Computed values

Crystal & Space group & Theory & m*$_{DOS}$,e [m_e] & Effective electron mass m$_n$* in the direction of lowest mass [m_e] & Maximum directional electron effective mass [m_e] & Energy of the next band above the CBM at the same k-point, relative to the CBM [eV] & Density of states effective mass of holes m$_{dh}$ [m_e] & Minimum eigenvalue of the hole effective-mass tensor [m_e] \\
\hline
rhenium sulfide selenide & F-43m, No. 216 & r2SCAN+rVV10 & 0.97 & 0.46 & 0.46 & 0.58 & 1.23 & 0.61 \\